Task: estimate the r2SCAN result for a (11-20) slab of FeCo3Ni3 intermetallic (R3m) (4.9 Å film).
Answer: vacuum work function 4.41 eV